First-principles data

## MgLaAgP2 (space group P3m1), on the lattice of MgLaAuP2
MVS results
calculated smallest direct gap: 1.812 eV

## alpha-B (space group R-3m, No. 166), +0.75% uniaxial strain along [11-20]
PBEsol results
remark: without LO-TO splitting
highest-frequency Γ mode without LO–TO splitting: 1177 cm^-1

## RbLiCdF6 (rubidium lithium cadmium fluoride) (space group P312, No. 149)
WC results
volume: 17.3 Å³/atom

## WV2Ru5 (space group Fmm2)
r²SCAN results
electronic density of states near the Fermi level (within about 0.2 eV): 0.914 states/eV per atom